Computed values

4H hexagonal Ag, Hf on a lattice site (Hf(Ag)) (site 1 of 2), 1 in 36 by r2SCAN meta-GGA → electronic DOS in a window of about ±0.4 eV centered on the Fermi energy 0.300 states/eV per atom
triclinic In4Ga3Te6Se (P-1) by HSE06 hybrid DFT → electronic DOS in a window of about ±0.4 eV centered on the Fermi energy 0.393 states/eV per atom
rhombohedral Zr2InC (R-3m), Sn at the In position (Sn(In)), 1 in 7 by GGA-PBEsol → electronic DOS in a window of about ±0.4 eV centered on the Fermi energy 0.328 states/eV per atom
Pd14CuBi (Amm2), neutral Pd vacancy (site 4 of 7), 32-atom cell by BEEF-vdW → electronic DOS in a window of about ±0.4 eV centered on the Fermi energy 1.325 states/eV per atom
tetragonal Ni2GaO4 (I41/amd), Co at the Ni position (Co(Ni)), 1 in 8 by GGA-PBEsol → electronic DOS in a window of about ±0.4 eV centered on the Fermi energy 0.438 states/eV per atom, degree of spin polarisation around EF 73.04 %, M_tot per cell 11 Bohr magnetons, highest spin moment of any atom 1.278 Bohr magnetons
ScV3Ru4 (P4/mmm) by r2SCAN meta-GGA → electronic DOS in a window of about ±0.4 eV centered on the Fermi energy 1.160 states/eV per atom
hexagonal BaPd6Ge4 (P-6m2) by HSE06 hybrid DFT → electronic DOS in a window of about ±0.4 eV centered on the Fermi energy 0.341 states/eV per atom
monoclinic Ti2BiSb (P21) by DFT-LDA → electronic DOS in a window of about ±0.4 eV centered on the Fermi energy 0.708 states/eV per atom
orthorhombic Sc3Ge4 (Cmcm), neutral Ge self-interstitial (Ge(i)), 42-atom cell by r2SCAN+D3(BJ)-ATM → electronic DOS in a window of about ±0.4 eV centered on the Fermi energy 0.339 states/eV per atom
Nb6WAl (Pm-3), neutral W vacancy, 32-atom cell by HSE06 hybrid DFT → electronic DOS in a window of about ±0.4 eV centered on the Fermi energy 0.731 states/eV per atom
rhombohedral Y2Rh3Au (R-3m), Pd at the Au position (Pd(Au)), 1 in 4 by SG4 → electronic DOS in a window of about ±0.4 eV centered on the Fermi energy 0.808 states/eV per atom
tetragonal Ba4Mg5La (P4/mmm), neutral Ba-on-La antisite defect (Ba(La)), 40-atom cell by r2SCAN+D4 → electronic DOS in a window of about ±0.4 eV centered on the Fermi energy 0.946 states/eV per atom
cubic ZrTaCo4 (F-43m) by r2SCAN meta-GGA → electronic DOS in a window of about ±0.4 eV centered on the Fermi energy 1.047 states/eV per atom, degree of spin polarisation around EF 4.66 %, highest spin moment of any atom 1.432 Bohr magnetons
Al (I4/mmm), Mg substituting for Al, 1 in 36 by r2SCAN meta-GGA → electronic DOS in a window of about ±0.4 eV centered on the Fermi energy 0.350 states/eV per atom
tetragonal Ba2CoZnN (P4/mmm) by r2SCAN+rVV10 → electronic DOS in a window of about ±0.4 eV centered on the Fermi energy 0.595 states/eV per atom
tetragonal Ag9Zn2Ga (P4/mmm) by GGA-PBEsol → electronic DOS in a window of about ±0.4 eV centered on the Fermi energy 0.292 states/eV per atom